reaction Ta(N(CH3)2)2(NH)* → Ta(N(CH3)2)2N* + H* on N-terminated ε-TaN(10-11) | rev-vdW-DF2 | TS N···H distance (bond cleavage): 1.35 Å | magnitude of the imaginary frequency at the transition state in the rigid-slab approximation: 1590 cm⁻¹ | net charge on the adsorbate at the saddle point (Bader partitioning): -0.35 e | ΔZPE‡ (forward): -0.11 eV
water attack on a SiF3-CH(SiH3)2 cluster representing SiC or SiCO with Si–C bond rupture in aqueous medium, 3 further explicit waters, in pure water, an alternative to the lowest path found, associative path | LC-ωPBE-D3(BJ)/SMD//B3LYP-D4 (remark: this method missed its lab check) | activation free energy at 25 °C (largest rise from the reactants or any earlier minimum): 157.6 kJ/mol
GaN (space group P63mc), perfect a-type screw dislocation in the basal plane, Burgers vector 1/3⟨11-20⟩, line along ⟨11-20⟩, core structure: shuffle set, in the middle of a six-membered ring, dipole array with cores 16 Å apart | HSE06 on r2SCAN geometries (remark: not checked against measurements) | dislocation energy per unit length, including core and elastic contributions: 1.385 eV/Å
h-BN (space group P63/mmc), (V_B–H_i) defect complex, at the measured lattice, charge 0, spin 1, about C2v symmetry, nucleus: H with 1 N at 1.02 Å, part of the defect, 1.96 Å from the atom with the most spin | r2SCAN on HSE06 geometries | ¹H Fermi contact coupling: -6.87 MHz | T(¹H) (A∥ = A_iso + 2T): 10.3 MHz | spin density integrated over the atom's Voronoi cell: 0.084 electrons